| Compound | Symmetry | measured | Functional | Incompressibility [GPa] |
|---|---|---|---|---|
| cubic BaTiO$_{3}$ | Pm-3m | bulk modulus 200 GPa (cubic perovskite) | DFT-PBE | 161 |